Q: What does r2SCAN+rVV10 give for tetragonal-phase (P4mm) BaTiO3(001) with SrO-terminated SrRuO3(001) top and bottom contacts shorted together (17 cation planes thick, ending in TiO2, cubic perovskite SrRuO3 strained to fit the film, abrupt single-domain model, with Zr in place of all the outermost cations at its top interface, polarized away from the top interface, at the interface that the polarization points away from) (remark: not checked against measurements)?
A: The areal density of contacts from the film's Zr to the electrode's Sr is 25.4 per nm², the shortest length of contacts from the film's Zr to the electrode's Sr is 3.52 Å, the mean length of contacts from the film's Zr to the electrode's Sr is 3.52 Å, the areal density of contacts from the film's Ba to the electrode's Sr is 6.4 per nm², the shortest length of contacts from the film's Ba to the electrode's Sr is 4.30 Å and the mean length of contacts from the film's Ba to the electrode's Sr is 4.30 Å.

Q: What does HSE06 on r2SCAN geometries give for an O atom (bonded to 1 In and 2 Ga; 3.80 Å from the defect) at an O vacancy holding two H (charge +2; as one H on metal and a hydroxyl; the missing O was bonded to 1 Ga and 3 Zn; nearest metals Zn at 1.8 Å, Zn at 1.9 Å, Zn at 2.1 Å, Ga at 2.4 Å and In at 3.4 Å) in non-crystalline In–Ga–Zn oxide with [In]:[Ga]:[Zn] = 1:2:1 (remark: such values missed their lab check; a learned potential made the glass)?
A: The quadrupole coupling C_Q of ¹⁷O is 5.55 MHz.

Task: estimate the a collision-limit estimate on r2SCAN-D4//PBE0-D3(BJ) result for the gas-phase reaction BMe2(SH) → BMe2 + SH (remark: not checked against measurements).
Answer: log10 of an upper bound on the high-pressure rate constant in s⁻¹ (200 °C) -30.1, log10 of an upper bound on the high-pressure rate constant in s⁻¹ (300 °C) -21.6 and log10 of an upper bound on the high-pressure rate constant in s⁻¹ (400 °C) -15.7

Q: What does DFT-PBEsol give for Ir_6 on NH-terminated TiN(111), NH filling every site of the next N layer (lowest form found, unreacted with the surface) (remark: the same calculation in r2SCAN+rVV10 missed its lab check; a larger cell may hold a lower, longer shape; an idealized termination)?
A: The energy per atom relative to the bulk metal is 2.94 eV and the binding energy per atom against free atoms (positive if bound) is 5.43 eV.

Q: What does ωB97M-V//ωB97X-D3(BJ) give for gaseous SnBr2I (name: dibromoiodotin) (remark: not checked against measurements)?
A: The vertical ionization energy is 8.80 eV, the adiabatic ionization energy is 8.07 eV and the adiabatic electron affinity is 3.97 eV.

Task: estimate the DD-RSH-CAM result for N incorporated on the F sublattice (NF) in cubic CaF2 (remark: the host's gap may be too wide).
Answer: transition level above valence band (-1/-2) 10.52 eV and transition level below conduction band (-1/-2) 2.82 eV

Task: estimate the PBE0-D3(BJ)//ωB97X-D3(BJ) result for the formation of SiH(CH3)2(N(CH3)2) and AlH2(CH3) by gas-phase ligand metathesis of Si(CH3)3(N(CH3)2) with AlH3 (remark: not checked against measurements).
Answer: activation enthalpy at 298 K (from separated reactants, singlet path) 54.4 kJ/mol

Task: estimate the hybrid DFT (HSE06) result for AuGa (Pnma) (r2SCAN structure, axes b < a < c).
Answer: product ρλ of resistivity and mean free path (constant mean free path, along a) 9.63 ×10⁻¹⁶ Ω m², product ρλ of resistivity and mean free path (constant mean free path, along b) 14.7 ×10⁻¹⁶ Ω m², product ρλ of resistivity and mean free path (constant mean free path, along c) 19.3 ×10⁻¹⁶ Ω m² and product ρλ of resistivity and mean free path (constant mean free path, from the conductivity's mean over directions) 13.4 ×10⁻¹⁶ Ω m²

Task: estimate the rev-vdW-DF2 result for SiF3(ads) → SiF2(ads) + F(ads) on the Mo(111) surface (remark: this method missed its lab check).
Answer: activation barrier from the adsorbed reactant 0.51 eV

Task: estimate the HSE06 on r2SCAN+rVV10 geometries result for Al,Nb:HfO2, orthorhombic Pbcn, 3.12% Al + 3.12% Nb on cation sites (stress-free, one quasi-random Hf30AlNbO64 cell) (remark: not checked against measurements).
Answer: energy relative to the polar Pca21 phase -23.8 meV per formula unit

Task: estimate the DFT (r2SCAN) result for Zn on Al's site next to interstitial H in wurtzite AlN (P63mc) (in its lowest form at each charge) (remark: the pair may not be bound; not checked against measurements).
Answer: lowest principal value of the elastic dipole (positive if it expands the crystal) (charge -2, Fermi level at the valence band top) 1.7 eV, middle principal value of the elastic dipole (positive if it expands the crystal) (charge -2, Fermi level at the valence band top) 16.0 eV and highest principal value of the elastic dipole (positive if it expands the crystal) (charge -2, Fermi level at the valence band top) 16.4 eV

Q: What does rev-vdW-DF2 give for gaseous GaC9H23N2O, the monomer of Ga2(C7H17N2O)2(Me)4 (C7H17N2O has SMILES CN(C)CC([O-])CN(C)C) (from the crystal with space group P-1, 1 formula unit per primitive cell, hypothetical packing copied from the In analogue, an ordered model of a disordered crystal)?
A: The dipole moment is 4.21 D.

Task: estimate the ωB97M-V/SMD//B3LYP-D4 result for Al–N bond cleavage in Al(OH)2(H2O)-NHAl(OH)2(H2O) (a cluster model of AlN) by Cl⁻ in aqueous solution (3 further explicit waters, etchant at 1 mol/L, a path on which the metal first binds the new group) (remark: this method missed its lab check; includes the metal's uptake of water; the metal may hold too few waters; forms with a further bridge, which can be much lower, were left out).
Answer: electronic energy of the reactant complex relative to the separated reactants -70.8 kJ/mol, electronic energy of the first transition state relative to the separated reactants (Al-Cl forms) -66.5 kJ/mol, electronic energy of the intermediate relative to the separated reactants (with the bond whole and a new group other than water on the metal) -59.4 kJ/mol, electronic energy of the second transition state relative to the separated reactants (Al-N breaks) -14.7 kJ/mol and electronic energy of the product complex relative to the separated reactants -94.0 kJ/mol

Q: What does hybrid DFT (HSE06) give for a Fe interstitial defect (Fe_i) in baddeleyite-type HfO2 (charge 0, spin 1, about C1 symmetry)?
A: The net spin on all the Fe atoms is 2.58 electrons, the net spin on all the Hf atoms is -0.49 electrons and the net spin on all the O atoms is -0.09 electrons.

Task: estimate the r2SCAN+rVV10 result for a loss peak (mostly the symmetric N-H stretch of NH2 bonded to Si) in the infrared difference spectrum (after less before, reacting groups only, field normal to the surface, 20 cm-1 line width) of the step N-H* + MoO2Cl2 → N-MoO2Cl* + HCl on fully passivated Si(100)-2×1 with one NH2 on each dimer atom along one side of the row and one H on each along the other (1.2 nm² cell) (remark: not checked against measurements; this method's intensities are noisy on Si and Ge, and weak ones by twofold or more; the product may have lower forms).
Answer: infrared intensity lost (per cell, as that of one line of the same height) 10 km/mol

Q: What does DFT (r2SCAN) give for an O atom (bonded to 2 Ga and 1 Zn; 3.02 Å from the defect) at an O vacancy holding two H (charge +2; as one H on metal and a hydroxyl; the missing O was bonded to 2 Ga and 1 Zn; nearest metals Ga at 1.9 Å, Ga at 2.0 Å, Zn at 2.9 Å, Ga at 3.3 Å and Ga at 3.3 Å) in non-crystalline In–Ga–Zn oxide with [In]:[Ga]:[Zn] = 1:3:2 (remark: not checked against measurements; a learned potential made the glass; without the cell's charged background, about 0.2 eV higher per unit of positive charge; with the core hole its sign may differ)?
A: The initial-state O 1s binding-energy shift (relative to its element's mean in the defect-free film) is 0.77 eV and the initial-state O 1s binding-energy shift (relative to the same atom without the defect) is 0.49 eV.